Computed values

crystal & theory & remark & magnetic moment per atom [μ_B/atom] \\
\hline
L12 UAl3 & LDA (VWN) & not the ground state & 0.52 \\